CdI3 in C2, no. 5 was studied in HSE06, where its calculated Eg (direct) equals 2.840 eV and its median of the optical transition energies equals 6.287 eV.
AuBiCs2 in Cmcm, no. 63 was studied in DD-RSH-CAM, where its calculated Eg (direct) equals 1.416 eV.
C10H6S2 in P-1, no. 2 (0.5 GPa) was studied in r²SCANh, where its calculated Eg (direct) equals 3.276 eV.
Within r²SCAN50, AuCl2Li in R-3m, no. 166 is found to have a calculated Eg (direct) of 7.915 eV.
CaO3Zr in P4/mbm, no. 127 was studied in N12-SX, where its calculated Eg (direct) equals 5.140 eV and its median of the optical transition energies equals 10.06 eV.
Within LDA, F8HfSn2 in C2/m, no. 12 is found to have a calculated Eg (direct) of 3.935 eV.
C7H6N4O in P-1, no. 2 was studied in DD-RSH-CAM, where its calculated Eg (direct) equals 5.026 eV.
C6N6O3 in P21, no. 4 was studied in rVV10, where its calculated Eg (direct) equals 2.674 eV.
SSc2SeTe in Pm, no. 6 was studied in N12-SX, where its calculated Eg (direct) equals 1.051 eV.
ordered GaCl0.5Br2.5 in Pm, no. 6 was studied in HSE06+D3, where its calculated Eg (direct) equals 4.780 eV.
Within r²SCAN+D3(BJ), C10H6Se2 in P-1 (on the lattice of C10H6S2) is found to have a calculated Eg (direct) of 2.422 eV.
Within r²SCAN+D3(BJ), B5P2AsSb2 in Imm2 is found to have a calculated Eg (direct) of 0.614 eV.